Calculations on the (001) facet of P2S7Sn [C2] with HSE06, as a correction to r²SCAN+rVV10 yield a HSE06 E_vac − E_VBM at the most stable surface of 6.91 eV and an electron affinity (EA) from the HSE06 hybrid functional of 4.39 eV.
With HSE06, as a correction to r²SCAN, we obtain for the (001) facet of Ba2O7Ra2 [Pmma] a HSE06 E_vac − E_VBM at the most stable surface of 3.67 eV and an electron affinity (EA) from the HSE06 hybrid functional of 0.34 eV.
With HSE06, as a correction to r²SCAN+rVV10, we obtain for the (010) surface of Cd3(SH)S2Cl [Pmn21] a HSE06 E_vac − E_VBM at the most stable surface of 6.87 eV and an electron affinity (EA) from the HSE06 hybrid functional of 3.99 eV.
With HSE06, as a correction to r²SCAN, we obtain for the (100) facet of CuLiO28Rb2Ta8Y4 [C2] a HSE06 E_vac − E_VBM at the most stable surface of 3.81 eV and an electron affinity (EA) from the HSE06 hybrid functional of 0.56 eV.